DFT results

## VTi2Na3Te6 (C2/m, No. 12)
r2SCAN+rVV10 results
electron mass (along a): 1.0 m_e
electron mass (along b): 1.6 m_e

## VPbNaCl6 (P312, No. 149)
r2SCAN+U+rVV10 results
electron mass (in the ab plane): 14 m_e

## C14H10O2N2Br2 (P-1, No. 2)
r2SCAN+rVV10 results
electron mass (at 10° from [01−1]): 0.64 m_e
electron mass (at 15° from [011]): 6.0 m_e

## Al4Y4O11 (Pm, No. 6)
r2SCAN results
electron mass (at 18° from [10−1]): 1.2 m_e
electron mass (at 16° from [101]): 3.3 m_e
electron mass (along b): 4.5 m_e

## Pb9Rb4 (P21/m, No. 11)
r2SCAN results
electron mass (along b): 0.70 m_e
electron mass (at 24° from [10−1]): 0.94 m_e
electron mass (at 5° from [101]): 1.3 m_e

## C16H19NO3 (P-1, No. 2)
r2SCAN+rVV10 results
electron mass (at 17° from a): 2.3 m_e
electron mass (at 15° from [101]): 4.8 m_e
electron mass (at 5° from the normal to the ac plane): 33 m_e

## Bi2GeO5 (Cm, No. 8)
r2SCAN results
electron mass (at 7° from a): 0.42 m_e
electron mass (at 7° from the normal to the ab plane): 0.43 m_e
electron mass (along b): 1.1 m_e

## Bi3TeCl7 (P3m1, No. 156)
r2SCAN+rVV10 results
electron mass (in the ab plane): 0.38 m_e
electron mass (along c): 3.0 m_e